| formula | symmetry | system | functional | remark | result |
|---|---|---|---|---|---|
| hafnium titanium nitride (HfTi2N3) | I4/mmm | neutral native N interstitial, calculated in a cell of 30 atoms | r2SCAN | - | DOS within ~0.4 eV of E_F 0.323 states/eV per atom |
| AgBiBa6N2 | P-6m2 | - | LDA | doubtful | DOS within ~0.4 eV of E_F 0.560 states/eV per atom |
| ordered Sn0.5Ge0.5 | F-43m | - | PBEsol | - | DOS within ~0.4 eV of E_F 0.068 states/eV per atom; mixing energy relative to Ge and Sn in the Fd-3m structure 25.43 meV/atom |
| WMo5 | P4/mmm | - | PBE+SOC | - | DOS within ~0.4 eV of E_F 0.609 states/eV per atom |